Task: estimate the r2SCAN meta-GGA result for Ti₅TaCo₄ (space group No. 123).
Answer: m(Ta) -0.03 μ_B

Q: What does r2SCAN meta-GGA give for SrIrPt (space group No. 74)?
A: The per-atom electron population of the occupied Ir(5d) states is 8.2, the Ir 5d-band center vs. EF (occupied states) is -2.37 eV, the per-atom electron population of the occupied Pt(5d) states is 9.1 and the Pt 5d-band center vs. EF (occupied states) is -3.34 eV.

Q: What does r2SCAN meta-GGA give for CaCoIn4 (space group Cmcm)?
A: The V/N is 22.8 A^3/atom.

Q: What does r2SCAN meta-GGA give for Hf₃NiRh₂Ga₂Al (space group No. 38)?
A: The per-atom electron population of the occupied Ga(4s) states is 1.1, the Ga 4s-band center vs. EF (occupied states) is -6.93 eV, the per-atom electron population of the occupied Ga(4p) states is 2.4, the Ga 4p-band center vs. EF (occupied states) is -3.07 eV, the per-atom electron population of the occupied Al(3p) states is 2.3 and the Al 3p-band center vs. EF (occupied states) is -3.07 eV.

Task: estimate the r2SCAN meta-GGA result for Na₂CeYS₄ (space group No. 10).
Answer: yttrium electric field gradient (Vzz) 1.83 ×10²¹ V/m² and Y-site field-gradient asymmetry parameter 0.06

Q: What does r2SCAN meta-GGA give for wurtzstannite Cu₂MnGeS₄?
A: The copper electric field gradient (Vzz) is -1.57 ×10²¹ V/m², the Cu-site field-gradient asymmetry parameter is 0.73, the magnitude of CQ(Cu) is 8.36 MHz, the Cu NQR frequency ν_NQR (highest line) is 4.53 MHz, the manganese electric field gradient (Vzz) is 1.48 ×10²¹ V/m² and the Mn-site field-gradient asymmetry parameter is 0.11.

Task: estimate the r2SCAN meta-GGA result for Cs₂TcH₉ (space group No. 189).
Answer: conduction-band effective mass parallel to the ab plane 9.0 m₀ and electron effective mass along [001] 0.88 m₀

Task: estimate the r2SCAN+U+rVV10 result for TlCd₂MnBr₈ (space group No. 2).
Answer: electron effective mass 3.30 m₀

Task: estimate the r2SCAN+U result for Ba₂PuTcO₆ (space group No. 225).
Answer: average Bader volume of Ba 22.8 Å^3, average Bader volume of Pu 15.2 Å^3, average Bader volume of Tc 10.4 Å^3 and average Bader volume of O 13.2 Å^3

Q: What does r2SCAN meta-GGA give for RbBi3O4Cl2 (space group Amm2)?
A: The V/N is 20.7 A^3/atom.

Task: estimate the r2SCAN meta-GGA result for recoil-free γ-ray resonance absorption by europium-151 in SrEuCu₂S₂F₂ (space group No. 99).
Answer: Eu isomer shift relative to EuF₃ -13.4 mm/s, europium nuclear quadrupole coupling e²Qq 0.27 mm/s, europium electric field gradient (Vzz) 0.21 ×10²¹ V/m² and Eu-site field-gradient asymmetry parameter 0.00

Q: What does r2SCAN+U give for Rb₂KMoO₄ (space group No. 5)?
A: The computed Eg^dir is 1.75 eV.

Task: estimate the r2SCAN meta-GGA result for Pd₄Cu₇Au (space group No. 164).
Answer: ρλ product along the least favorable axis 10.0 ×10⁻¹⁶ Ω m²

Q: What does r2SCAN meta-GGA give for VNiGa2 (space group P4/mmm)?
A: The V/N is 13.0 A^3/atom.

Q: What does r2SCAN+rVV10 give for C13H13NO2S (space group P21)?
A: The elastic stiffness constant C44 is 2.9 GPa, the elastic stiffness constant C55 is 4.4 GPa, the elastic stiffness constant C66 is 7.0 GPa, the elastic stiffness constant C15 is -0.1 GPa, the elastic stiffness constant C25 is 0.1 GPa and the elastic stiffness constant C35 is 0.6 GPa.

Q: What does r2SCAN+rVV10 give for CsTl₂OsCl₈ (space group No. 10)?
A: The nearest-neighbour Os–Cl distance is 2.30 Å, the nearest-neighbour Tl–Cl distance is 2.90 Å and the nearest-neighbour Cs–Cl distance is 3.48 Å.

Q: What does r2SCAN+rVV10 give for MnN₂S₂ (space group No. 2)?
A: The elastic stiffness constant C11 is 92.0 GPa, the elastic stiffness constant C12 is 15.1 GPa, the elastic stiffness constant C13 is 5.9 GPa, the elastic stiffness constant C22 is 84.7 GPa, the elastic stiffness constant C23 is 4.7 GPa and the elastic stiffness constant C33 is 15.8 GPa.

Task: estimate the r2SCAN shifted to the HSE06 gap result for RaSc₂F₈ (space group No. 12).
Answer: long-wavelength refractive index 1.60, electronic contribution to the dielectric constant 2.56, real refractive index (589 nm) 1.61, long-wavelength Δn 0.019, Δn(589 nm) 0.020 and Abbe number (νd) 82

Q: What does r2SCAN shifted to the HSE06 gap give for RbF₄ (space group No. 1)?
A: The computed absorption onset relative to the band gap is 0.00 eV, the absorption threshold for vertical transitions at α = 10 μm⁻¹ is 3.89 eV, the linear absorption coefficient (direct transitions, 589 nm) is 0.00 per μm and the theoretical maximum power conversion efficiency of a 0.5 μm thick solar cell from direct absorption is 0.2 %.

Task: estimate the r2SCAN+U+rVV10 result for KSrMnCl₆ (space group No. 15).
Answer: magnitude of CQ(Sr) 38.2 MHz, Sr NQR frequency ν_NQR (highest line) 6.37 MHz, manganese electric field gradient (Vzz) -5.25 ×10²¹ V/m², Mn-site field-gradient asymmetry parameter 0.05, magnitude of CQ(Mn) 41.9 MHz and Mn NQR frequency ν_NQR (highest line) 12.6 MHz

Q: What does r2SCAN+rVV10 give for HgPtCl6 (space group C2/c)?
A: The per-atom electron population of the occupied Hg(5d) states is 10, the VBM-referenced center of mass of the occupied Hg 5d partial DOS is -5.33 eV, the per-atom electron population of the occupied Pt(5d) states is 8.0, the VBM-referenced center of mass of the occupied Pt 5d partial DOS is -3.58 eV, the per-atom electron population of the occupied Cl(3p) states is 5.4 and the VBM-referenced center of mass of the occupied Cl 3p partial DOS is -2.07 eV.

Task: estimate the r2SCAN meta-GGA result for BaAuIn₆ (space group No. 123).
Answer: unscreened plasma energy of the conduction electrons 4.85 eV, lowest principal unscreened plasma frequency 3.44 eV, energy of the lowest plasmon mode 10.73 eV, plasmonic quality factor −ε1/ε2 at 633 nm 0.08, solar absorptance of an opaque sample 35 % and visible light transmittance of a 10 nm film 18 %

Q: What does r2SCAN+rVV10 give for Sn3Te4 (space group C2/m)?
A: The heat of formation is -0.25 eV/atom.

Task: estimate the r2SCAN meta-GGA result for Fe₃Ni₂Pt₂ (space group No. 12).
Answer: elastic stiffness constant C46 10.4 GPa